First-principles data

Crystal  Space group  Case  Method  Remark  Result
diffusion of the pair of substitutional As and a vacancy on Si sites along the Σ11 (113)[1-10] symmetric tilt grain boundary in fluorite CoSi2  -  -  r2SCAN meta-GGA  not checked against measurements; a lower path may exist  migration barrier Em, [1-10] direction 2.12 eV; migration barrier Em, [33-2] direction 2.61 eV; lowest-direction migration energy relative to bulk 0.11 eV; migration barrier in the easiest direction minus the bulk's, plus the segregation energy -1.63 eV
hexagonal molybdenum phosphide (MoP)  #187  vacancy-assisted cadmium migration, on P's site, paired with a vacancy of P  RPBE on r2SCAN geometries  not checked against measurements; activation energies built on it missed their lab check  in-plane migration barrier, (001) plane 1.71 eV; upper bound on the migration barrier for three-dimensional diffusion 4.08 eV; highest transition-state energy among the impurity hops, referenced to the ground-state impurity–vacancy complex 1.63 eV
orthorhombic titanium silicide (TiSi2)  #70  vacancy-assisted osmium migration, on Ti's site, paired with a vacancy of Ti, axes a < b < c  RPBE on r2SCAN geometries  not checked against measurements; activation energies built on it missed their lab check  activation energy for migration in the [011] direction 4.15 eV; upper bound on the migration barrier for three-dimensional diffusion 4.46 eV; highest transition-state energy among the impurity hops, referenced to the ground-state impurity–vacancy complex 4.15 eV
TaN  P-62m  Ni migration by the interstitial mechanism  PBEsol on r2SCAN geometries  not checked against measurements  activation energy for migration in the [001] direction 1.70 eV; 3D migration barrier 2.85 eV
hexagonal titanium aluminum carbide (Ti2AlC)  #194  vacancy-assisted gold migration, on Al's site, paired with a vacancy of Al  PBEsol on r2SCAN geometries  not checked against measurements; activation energies built on it missed their lab check  in-plane migration barrier, (001) plane 0.94 eV; highest transition-state energy among the impurity hops, referenced to the ground-state impurity–vacancy complex 0.32 eV
IrAl  Pm-3m  Zn migration by the vacancy mechanism, on Ir's site, paired with a vacancy of Ir  PBEsol on r2SCAN geometries  not checked against measurements; an upper bound; activation energies built on it missed their lab check  3D migration barrier 4.63 eV; highest transition-state energy among the impurity hops, referenced to the ground-state impurity–vacancy complex 1.08 eV
Al3Sc  Pm-3m  Re migration by the vacancy mechanism, on Al's site, paired with a vacancy of Al  PBEsol on r2SCAN geometries  not checked against measurements; activation energies built on it missed their lab check  3D migration barrier 2.45 eV; highest transition-state energy among the impurity hops, referenced to the ground-state impurity–vacancy complex 2.45 eV
cubic niobium carbide (NbC)  #225  vacancy-assisted rhodium migration, on Nb's site, paired with a vacancy of Nb  RPBE on r2SCAN geometries  not checked against measurements; the ideal crystal is unstable in this method; activation energies built on it missed their lab check  3D migration barrier 4.16 eV; highest transition-state energy among the impurity hops, referenced to the ground-state impurity–vacancy complex 2.04 eV
VN  P-6m2  Ga migration by the vacancy mechanism, on V's site, paired with a vacancy of V  r2SCAN meta-GGA  not checked against measurements; a structure wasn't relaxed in its final electronic state; activation energies built on it missed their lab check  in-plane migration barrier, (001) plane 2.55 eV; upper bound on the migration barrier for three-dimensional diffusion 3.04 eV; highest transition-state energy among the impurity hops, referenced to the ground-state impurity–vacancy complex 0.92 eV
vacancy-mediated diffusion of substitutional P paired with a vacancy on the Ni sublattice along the Σ3 (112)[1-10] symmetric tilt boundary of CsCl-type NiAl  -  -  RPBE  not checked against measurements; a path might leave an antisite behind; a lower path may exist  migration barrier Em, [11-1] direction 2.43 eV
NiSi  Pnma  Cr migration by the interstitial mechanism, axes b < a < c  r2SCAN meta-GGA  not checked against measurements  in-plane migration barrier, (100) plane 2.56 eV; upper bound on the migration barrier for three-dimensional diffusion 2.69 eV; highest saddle-point energy along the Cr diffusion path relative to bulk Cr 4.52 eV; ΔE (true interstitial − most stable form, on a host atom's site) 1.70 eV; Em for the direct interstitial mechanism, solute never residing on a host site 0.86 eV
cubic tungsten nitride (WN)  #221  iridium interstitial migration  r2SCAN meta-GGA  not checked against measurements  3D migration barrier 4.97 eV; highest saddle-point energy along the Ir diffusion path relative to bulk Ir 7.99 eV; ΔE (true interstitial − most stable form, on a host atom's site) 0.39 eV; Em for the direct interstitial mechanism, solute never residing on a host site 5.53 eV